Mn₄GaAlB₄ (No. 65), (010) plane strained biaxially by +1% | GGA-PBEsol | mean atomic volume 9 A^3/atom
1T-TiSe2 (P-3m1), at 3 GPa | r2SCAN+D3(BJ) (remark: without LO-TO splitting) | highest optical phonon frequency at Γ 328 cm^-1
LiSn₂As₂ (No. 166) | PET-MAD-S 1.6 (machine-learned potential) | mean atomic volume 24 A^3/atom
Sc₃Al₂N₅ (No. 71) | GGA-PBEsol | E_f -1.7 eV/atom
HfGe2SiO8 (C2/m) | vdW-DF2 | calculated direct band gap 2.206 eV
Sc3InN4 (Pm-3m) | LDA (VWN) | calculated band gap Eg 0.3 eV
Si₃P₄ (No. 176) | GGA-PBE | mean atomic volume 22 A^3/atom
HfSiO4 (Cmmm), at 6 GPa | SCAN | directionally averaged hole effective mass (harmonic mean) 1.664 m_0
YNiC₂ (No. 38) | GGA-PBEsol | average DOS within approximately ±0.2 eV of the Fermi level 0.322 states/eV per atom | ⟨vF⟩ 3.527 10⁵ m/s
YLuO₃ (No. 156) | GGA-PBEsol | G_VRH 50.11 GPa | aggregate Young's modulus Y (VRH) 136.1 GPa | stiffness matrix element C11 272.3 GPa | stiffness matrix element C12 159.7 GPa | stiffness matrix element C13 106.2 GPa
Ge₃Si₅ (No. 6), -2.4% axial strain along [100] at fixed cross-section | HSEsol | calculated band gap Eg 0.5 eV
GaB3P4 (Amm2), Imm2 order | GFN1-xTB (tight binding) | mean atomic volume 15 A^3/atom